Calculated properties

Task: estimate the r2SCAN+rVV10 result for Ba3Ca3GaBi2 (space group P-62m) (element: F).
Answer: mean binding energy of F in the voids 5.78 eV per atom, swelling on filling with F 0.4 %, F atoms taken up per formula unit 3 and energy above rivals once filled with F 150 meV per atom

Q: What does DFT (r2SCAN) give for Y5Ni2Bi (space group I4/mcm) (element: F)?
A: The mean binding energy of F in the voids is 5.79 eV per atom, the swelling on filling with F is 2.9 %, the F atoms taken up per formula unit is 1, the energy above rivals once filled with F is 34 meV per atom and the mean binding energy of the F that fills it is 5.79 eV.

Q: What does r2SCAN+rVV10 give for La3SbSe2 (space group P63/mmc) (element: F)?
A: The mean binding energy of F in the voids is 5.52 eV per atom, the swelling on filling with F is 3.2 %, the F atoms taken up per formula unit is 1, the energy above rivals once filled with F is 37 meV per atom and the mean binding energy of the F that fills it is 5.52 eV.

Task: estimate the r2SCAN+rVV10 result for Pm3Ac2S4 (space group P-3m1) (element: F) (remark: 4f levels left out).
Answer: mean binding energy of F in the voids 5.87 eV per atom, swelling on filling with F 1.2 %, energy above rivals once filled with F 87 meV per atom, mean binding energy of the F that fills it 5.87 eV and size of the change of volume for each F atom added 1.4 Å³